- orthorhombic intermetallic IrCuAl (space group Imma, #74): MACE-MPA-0 (machine-learned potential) compression modulus 194 GPa
- monoclinic AsNO (space group Cc, #9), on the lattice of PNO: r2SCAN meta-GGA compression modulus 78 GPa
- tetragonal calcium copper zinc germanide CaCuZnGe₂ (space group I-4m2, #119): r2SCAN meta-GGA compression modulus 79 GPa
- tetragonal intermetallic RhNi₃Al₄ (space group P4/mmm, #123): PET-OMat-S (machine-learned potential) compression modulus 164 GPa
- Lu3RhO (space group R-3c): PET-OMat-S (machine-learned potential) compression modulus 102 GPa
- cubic CaSiO₃ perovskite (space group Pm-3m, #221): MACE-MPA-0 (machine-learned potential) compression modulus 225 GPa [experimental value: bulk modulus = 232 GPa (perovskite, X-ray diffraction compression)]
- tetragonal BaCuPTe₄ (space group I-4, #82): r2SCAN meta-GGA compression modulus 24 GPa
- tetragonal intermetallic Zr₄FeGa (space group P4/mcc, #124): PET-OMat-S (machine-learned potential) compression modulus 97 GPa